When the gas-phase dissociation SnMe3(NCO) → SnMe2(NCO) + CH3 is calculated with ωB97M-V//ωB97X-D3(BJ) (remark: not checked against measurements), the ΔE_diss(0 K) is 2.96 eV.

We ran r²SCAN+rVV10 on (Li, B)-codoped w-ZnO with Li on 25% and B on 25% of cation sites (stress-free, one quasi-random Zn24Li12B12O48 cell) and found that its CN_eff(O) is 1.9 and its mean bond length at O sites is 1.555 angstrom.

When the etch step (*O)3Si(SH) + HF(g) + H2O(g) → (*O)2SiF(SH) + *OH + H2O(g) (HF breaking the Si-O back bond, with H2O as the proton's relay) on SiO2(101) surface in the α-cristobalite phase with a silanol number of 4.9 OH/nm² (single silanols) (1.63 nm² cell) is calculated with rev-vdW-DF2//r²SCAN+rVV10 (remark: not checked against measurements; a better way to the gas may need less), the E_des of the gaseous product is 0.50 eV.

We ran rev-vdW-DF2 on adsorbed HCOO on the (111) surface of iridium (1.03 nm² cell) and found that its work function Φ at 1.0 nm⁻² is 5.28 eV, its adsorbate Bader charge, averaged over the adlayer, at 1.0 adsorbates/nm² is -0.48 e, its work function Φ at 2.9 nm⁻² is 4.58 eV, its adsorbate Bader charge, averaged over the adlayer, at 2.9 adsorbates/nm² is -0.49 e, its work function Φ at 4.8 nm⁻² is 4.04 eV and its adsorbate Bader charge, averaged over the adlayer, at 4.8 adsorbates/nm² is -0.48 e.

We ran ωB97M-V//ωB97X-D3(BJ) on the electron-induced heterolysis S(OH)2 → S(OH)⁺ + OH⁻ in the gas phase (remark: not checked against measurements) and found that its thermochemical threshold Eth(0 K) is 10.89 eV.

When a free-standing 1.2 nm thick (111) film of Co (Fm-3m) (6 atomic layers) is calculated with RPBE on rescaled PBEsol geometries, the highest atom-resolved magnetic moment is 1.77 Bohr magnetons, the min. on-site moment μ_min (negative if antiparallel to μ_max) is 1.70 Bohr magnetons and the signed sum of atomic magnetic moments in the 6-atom cell is 10.38 Bohr magnetons.

We ran r²SCAN+rVV10 on rev-vdW-DF2 geometries on an ordered monolayer of the phosphonic acid C4H11O3P (R-PO(OH)2 → RPO3* + H2, R = butyl) on unmodified molybdenum (110) (4.77 molecules per nm², 1 per cell) (remark: this kind of calculation missed its lab check; such changes were mostly too negative) and found that its work function shift relative to the uncoated surface is -1.30 eV.

When the gas-phase dissociative electron attachment e⁻ + IrH(PF3)3 → Ir(PF3)3⁻ + H is calculated with B2GP-PLYP-D3(BJ)//ωB97X-D3(BJ) (remark: not checked against measurements), the thermochemical threshold Eth(0 K) is 0.04 eV.

When Au3Cd (Pm-3m) (r2SCAN structure) is calculated with LAK + Boltzmann transport with a constant mean free path (remark: not checked against measurements), the three-axis average of the transverse orbital MR at a field-mean free path product of 100 T nm is 2.6 %, the three-axis average of the transverse orbital MR at a field-mean free path product of 1000 T nm is 43 %, the relative resistivity change from orbital motion in a longitudinal magnetic field, averaged over three axes at Bℓ = 100 T nm is 1.5 % and the relative resistivity change from orbital motion in a longitudinal magnetic field, averaged over three axes at Bℓ = 1000 T nm is 18 %.

We ran optB88-vdW//r²SCAN+rVV10 on the reaction O-H* + Ru(EtCp)2 → O-Ru(EtCp)* + EtCpH (Ru(EtCp)2 = bis(ethylcyclopentadienyl)ruthenium) on amorphous Si2N2O with 1.7 NH2, 3.4 OH and 3.4 NH per nm² (1.18 nm² cell) (remark: r2SCAN+rVV10 missed its lab check on barriers; its edge-sharing tetrahedra may be unusually reactive; one patch of a glass that a learned potential made; the slab has a lower form) and found that its transition-state energy relative to the adsorbed state is 1.98 eV and its saddle-point energy relative to the isolated reactants is 0.84 eV.

When a C atom (bonded to 2 C and N) of intact adsorbed aniline on amorphous Al2O3 with 7.2 F per nm² (coverage 0.90 per nm²) is calculated with r²SCAN ΔSCF on r²SCAN+rVV10 geometries (remark: not checked against measurements; one small patch, and a learned potential made the glass; the surface is metastable, as it has a lower form; a bond of the surface opens), the C 1s core-level shift relative to C bonded to N and 2 C in gas-phase aniline is 0.90 eV, the initial-state part of the C 1s shift (relative to C bonded to N and 2 C in gaseous aniline) is 1.75 eV and the final-state (screening) part of the C 1s shift (relative to C bonded to N and 2 C in gaseous aniline) is -0.85 eV.

When a surface O atom (bonded to Hf, and to C of the adsorbate; 0.4 Å above the adsorbate-free surface's top heavy atom) beside reacted acetic acid (split into C2H3O (on Hf and O) and OH (on Hf)) on pristine monoclinic HfO2(001) (coverage 0.95 per nm²) is calculated with r²SCAN ΔSCF on r²SCAN+rVV10 geometries (remark: its lab check passed, but had no case like this; the surface is metastable, as it has a lower form; other products may be lower), the O 1s core-electron binding energy (CEBE) from the adsorbate-free substrate's vacuum level on a scale anchored to one measured line is 538.23 eV, the O 1s chemical shift referenced to the substrate's own O 1s line is 2.18 eV, the O 1s BE shift from the substrate line (initial-state part only) is 1.22 eV and the final-state component of the O 1s CLS (referenced to the substrate line) is 0.96 eV.